Calculated properties

1. Ti$_{4}$CuAl$_{3}$ (P4/mmm): DFT (r2SCAN) intrinsic resistivity at 300 K 24.5 μΩ-cm
2. LiAlI4 (I-4), -1.5% biaxial strain in the (100) plane: r²SCAN+D3(BJ)-ATM atomic volume 38.5 A^3/atom
3. Au$_{2}$Zn (Cmc2$_{1}$): DFT-PBEsol (remark: without LO-TO splitting) highest optical phonon frequency at Γ 200 cm-1
4. SrCu$_{2}$Al$_{3}$ (P6/mmm): DFT-PBEsol (remark: without LO-TO splitting) highest optical phonon frequency at Γ 379 cm-1
5. La$_{2}$Zn$_{2}$AsSbO$_{2}$ (P4mm), +0.8% biaxial strain parallel to (001): DFT (r2SCAN) lowest optical-branch frequency at the BZ center (negative for an imaginary mode) 54.61 cm-1
6. ordered Sn$_{0.4}$Si$_{0.6}$ (Imm2): SevenNet-l3i5 (machine-learned potential) ΔH$_{f}$ 0.16 eV/atom
7. Rb$_{5}$AuI$_{4}$ (I4/mmm), +0.5% biaxial strain parallel to (001): DFT-PBEsol (remark: without LO-TO splitting) highest optical phonon frequency at Γ 91 cm-1
8. Mg$_{2}$CdP$_{2}$ (P3m1): DFT-PBEsol (remark: without LO-TO splitting) highest optical phonon frequency at Γ 314 cm-1
9. LaCuSnS$_{3}$ (P2$_{1}$/m), -1% biaxial strain parallel to (001): r²SCANh calculated energy band gap 1.99 eV
10. ordered BaS$_{0.8}$Se$_{0.2}$ (C2/m): DFT (r2SCAN) ρ$_{calc}$ 4.385 g/cm³, mean nearest-neighbor separation 3.211 Å, length of lattice vector a 15.17 Å, b-axis length 4.574 Å, lattice constant c 11.21 Å, cell angle beta (conventional cell) 119.5 °
11. LaCdSi (P6$_{3}$/mmc): DFT (r2SCAN) atomic volume 25.1 A^3/atom
12. chalcopyrite ZnSiN$_{2}$: DFT (r2SCAN) static k value 9.2